SevenNet-0 (machine-learned potential) predicts that Ba2SH2 (P-3m1, no. 164) has a polycrystalline shear modulus in the Voigt-Reuss-Hill approximation of 13.68 GPa, a Hill Young's modulus E_H of 35.36 GPa, an elastic stiffness constant C11 of 42.74 GPa, an elastic stiffness constant C12 of 16.15 GPa, an elastic stiffness constant C13 of 22.43 GPa and an elastic stiffness constant C33 of 50.57 GPa.

PBEsol+DMFT predicts that MoVS3Te (P3m1, no. 156) has a largest long-lived d-shell local moment in the paramagnetic state of 0.725 μ_B, a largest instantaneous d-shell magnetic moment of 1.952 μ_B and a quasiparticle mass enhancement of 1.672.

HSE06 predicts that Mn2VAl3 (P4/mmm) (remark: doubtful) has a B_0 of 99 GPa.

PET-MAD-S 1.6 (machine-learned potential) predicts that WAlS4 (C2/m, no. 12) (remark: without LO-TO splitting) has a highest phonon wavenumber at q = 0 (without LO–TO splitting) of 447 cm⁻¹.

HSE06 predicts that Li4PbSb2 (R-3m) has a volume of 22.4 Å3/atom.

r²SCAN predicts that MoAgPt (I4mm) (on the lattice of MoRhPt) (remark: doubtful) has a c-axis Drude plasma frequency of 4.630 eV.

r²SCAN gives NbW2Pd3 (P4/mmm, no. 123) a ρ(300 K) of 16.7 μΩ cm.

r²SCAN predicts that CdHg2ZnTe4 (Amm2, no. 38) has an E_f of -0.37 eV atom⁻¹.